First-principles data

(11-20) SrNiH6 surface (space group R-3m), 9.3-Å-thick slab; r2SCAN+rVV10; conduction band minimum below the vacuum level 3.5 eV
Ti2Cu3Al (space group P63/mmc); r2SCAN+D3(BJ); density of electronic states g(E) within roughly 0.4 eV on either side of the Fermi level 0.631 states/eV per atom; spin polarisation in the vicinity of the Fermi level 11.79 %; largest local spin magnetic moment μ_spin 1.199 Bohr magnetons
Cs4KH5 (space group R-3m); DFT-r2SCAN (remark: doubtful); conduction-band effective mass 0.50 mₑ
NbW6Mo (space group P4/mmm), neutral Mo vacancy, 32-atom simulation cell, with respect to the elemental phases; DFT-HSE06 (remark: doubtful: it includes the strain energy of another functional's geometry); E_form 4.7 eV
RbCdSbBr6 (space group P312); DFT-PBEsol; Hill shear modulus 4.35 GPa; isotropic Young's modulus in the Voigt–Reuss–Hill (VRH) scheme 11.62 GPa; elastic stiffness coefficient c11 24.80 GPa; elastic stiffness coefficient c12 14.08 GPa; elastic stiffness coefficient c13 9.32 GPa; elastic stiffness coefficient c33 10.00 GPa
YSc3In2N6 (space group P2/m), C substituting for N (next to 4 In and 2 Sc), 1 in 12; DFT-HSE06; theoretical width of the largest electronic gap close to EF 0.716 eV; theoretical HOMO-LUMO energy gap ΔEHL 0.000 eV; total spin moment per cell 1 Bohr magnetons; largest local spin magnetic moment μ_spin 0.298 Bohr magnetons
Nb7V (space group I4/mmm); HSEsol; density of electronic states g(E) within roughly 0.4 eV on either side of the Fermi level 1.230 states/eV per atom
Ag3Pd3Cd2 (space group Fmmm); DFT-r2SCAN; V/N 17 A^3/atom
Ti4Cu9Ag3 (space group Pm-3m); DFT-r2SCAN; density of electronic states g(E) within roughly 0.4 eV on either side of the Fermi level 0.683 states/eV per atom
Ba2AgCu (space group R3m), neutral Ba vacancy (site 1 of 2), simulation box of 28 atoms; DFT (LDA); density of electronic states g(E) within roughly 0.4 eV on either side of the Fermi level 0.632 states/eV per atom
AuSb2F12 (space group P-1), neutral Cu interstitial, 30-atom cell, from the pure elements; DFT-r2SCAN (remark: doubtful: it includes the strain energy of another functional's geometry); E_form -1.2 eV
TiAuAl (space group I4mm), (110) surface, 8.3 Å film; MGGAC; theoretical bandgap energy 0.0 eV
RhAu2Zn3 (space group P4/mmm), (110) surface, 6.4 Å film; DFT (LDA); work function 4.9 eV
(110) CdHgTe2 surface (space group I-42d), 13.8-Å-thick slab; r2SCAN+D3(BJ)-ATM; theoretical bandgap energy 1.0 eV
Ge3O4 (space group Pbam); MACE-MPA-0 (machine-learned potential) (remark: doubtful: it relaxed to a cell whose proportions differ from the given one's by over 8%); E_form -1.5 eV per atom
(001) ZnSi2O5 surface (space group Cmcm), 14.6-Å-thick slab; DFT-PBEsol; surface energy 0.9 J/m2